Calculated properties

- bare Pnma-NiSi(010) (shortest cell edge along b), surface Ni atom (bonded to 4 Si, and to C of the adsorbate; 0.2 Å above the adsorbate-free surface's top heavy atom) beside intact adsorbed Mo(CO)6, coverage 0.89 per nm²: r2SCAN on r2SCAN+rVV10 geometries (remark: the thin slab distorts; the surface is metastable, as it has a lower form; at best metastable, as a reacted form is lower; a bond of the surface opens) ground-state Bader charge of Ni -0.22 e, q_Bader(Ni) with the core hole (hole charge included) 0.05 e
- clean NiAl(110), surface Ni atom (bonded to H, 6 Al and 4 Ni; 0.1 Å below the adsorbate-free surface's top heavy atom; one of 2 alike) beside reacted H2Se (split into Se (on Al and Ni) and 2 × H (on Ni)), coverage 1.08 per nm²: r2SCAN on r2SCAN+rVV10 geometries (remark: other products may be lower) ground-state Bader charge of Ni -1.38 e, q_Bader(Ni) with the core hole (hole charge included) -0.62 e